DFT results

| Formula | Symmetry | Case | Method | Semilocal IP [eV] | Electron affinity χ from a semilocal functional [eV] |
|---|---|---|---|---|---|
| Sr2CaZr3O9 | P4/mmm | (110) surface, atoms: as cut, against: GaAs | r2SCAN+rVV10 | 8.53 | 4.63 |
| NiV2O6 (nickel(II) metavanadate) | P-1 | (010) surface | r2SCAN+U+rVV10 | 7.87 | 5.70 |
| CdBeS2 | I-42d | (110) surface | r2SCAN+rVV10 | 6.38 | 3.31 |
| Ba2Bi2O5 | P2_1/c | (100) surface, atoms: as cut, against: GaAs | r2SCAN+rVV10 | 6.22 | 4.04 |